Compound; Space group; System; Theory; Remark; Result
α-Si3N4; P31c; Pt dopant on a Si site (PtSi), Wyckoff position 6c, coordinated by 4 N at an average distance of 1.74 Å; G0W0@r²SCAN + r²SCAN relaxation energies; "spin-orbit coupling matters here, and is left out; less sure for a partly filled d or f shell; an unsure finite-size correction; the host's gap may be too narrow; not converged with the cell's size; not checked against measurements"; "triple acceptor level (−2/−3) above Ev 4.54 eV; transition level (−3/−4) above Ev 4.83 eV"
monoclinic HfO2; P21/c; Hf vacancy defect (VHf), total magnetic moment 1 μB for q = -3 and 0 μB for q = -4; r2SCAN meta-GGA; "one charge is never the lowest (negative U); this method missed its lab check"; "transition level (−3/−4) above Ev 1.17 eV; transition level (−3/−4) below Ec 3.42 eV"
bromellite (BeO); -; H interstitial (H_i); DD-RSH-CAM; "the host's gap may be too wide; this method missed its lab check"; "transition level (+1/−1) above Ev 7.03 eV; transition level (+1/−1) below Ec 4.64 eV"
alpha-Al2O3; R-3c; Ti interstitial (Ti_i); r²SCAN with HSE06 band edges; "a lower state may be missing; the guest may have taken a host atom's site; less sure for a partly filled d or f shell; an unsure finite-size correction; the host's gap may be too narrow"; "transition level (+4/+3) above Ev 3.16 eV; transition level (+4/+3) below Ec 4.95 eV; triple donor level (+3/+2) above Ev 5.04 eV; triple donor level (+3/+2) below Ec 3.07 eV"